Computed values

formula, symmetry, system, theory, remark, result
trigonal Ga3Al3AsSb5, "P3m1, no. 156", "neutral Ga antisite on the Sb site (Ga_Sb) (site 1 of 5), 36-atom host supercell", HSE06 hybrid DFT, "doubtful: the moment doesn't fit the electron count, so bands are partly filled on this k-mesh", theoretical energy gap between occupied and unoccupied states 0.000 eV; total magnetization of the cell 1 μ_B; largest local magnetic moment (spin contribution) 0.113 μ_B
monoclinic Bi2InSe4Cl, "C2/m, no. 12", "neutral Bi vacancy (V_Bi), 24-atom host supercell", HSE06 hybrid DFT, -, theoretical energy gap between occupied and unoccupied states 0.000 eV